DFT results

- CH$_{2}$C(CH$_{2}$)N adsorbed on the (111) facet of NiSi$_{2}$ with Si as the terminating layer: rev-vdW-DF2 shortest interfacial C–Si bond, adsorbate C to surface Si 1.98 Å, shortest interfacial N–Si bond, adsorbate N to surface Si 1.70 Å, C–H bond length in the adsorbate 1.10 Å, internal C-C bond length of the adsorbate 1.50 Å, C–N bond length in the adsorbate 1.30 Å
- Ru(EtCp)2 adsorbed on bare NiSi(010), in the setting Pnma, whose b is the shortest axis, coverage 0.44 per nm², intact: rev-vdW-DF2 (remark: the thin slab distorts; the surface is metastable, as it has a lower form) closest bonding distance of adsorbate C to surface Si 2.25 Å
- C$_{2}$H$_{5}$ adsorbate on IrSi(011) with Si termination, indexed with axes b < a < c: rev-vdW-DF2 shortest interfacial C–Si bond, adsorbate C to surface Si 1.90 Å, C–H bond length in the adsorbate 1.10 Å, internal C-C bond length of the adsorbate 1.53 Å
- CH$_{3}$CH(CH$_{3}$)NCHCH$_{3}$ adsorbed on the (111) facet of CoSi$_{2}$ with Si as the terminating layer: rev-vdW-DF2 shortest interfacial C–Si bond, adsorbate C to surface Si 1.98 Å, shortest interfacial N–Si bond, adsorbate N to surface Si 1.86 Å, shortest interfacial N–Co bond, adsorbate N to surface Co 2.06 Å, max. C-C bond length (adsorbate) 1.53 Å, longest intra-adsorbate C-N bond length 1.51 Å
- CCCC/t-MoSi$_{2}$(112) (Si-terminated): rev-vdW-DF2 shortest interfacial C–Si bond, adsorbate C to surface Si 1.87 Å, shortest interfacial C–Mo bond, adsorbate C to surface Mo 2.23 Å, max. C-C bond length (adsorbate) 1.46 Å
- C$_{2}$H$_{2}$* on Si-terminated C54-TiSi$_{2}$(111): rev-vdW-DF2 shortest interfacial C–Si bond, adsorbate C to surface Si 1.85 Å, shortest interfacial C–Ti bond, adsorbate C to surface Ti 2.42 Å, C–H bond length in the adsorbate 1.10 Å, internal C-C bond length of the adsorbate 1.39 Å
- CH$_{2}$CC adsorbed on Ru/Si-terminated CsCl-type RuSi(110): rev-vdW-DF2 shortest interfacial C–Si bond, adsorbate C to surface Si 1.84 Å, shortest interfacial C–Ru bond, adsorbate C to surface Ru 2.08 Å, max. C-C bond length (adsorbate) 1.37 Å, C–H bond length in the adsorbate 1.09 Å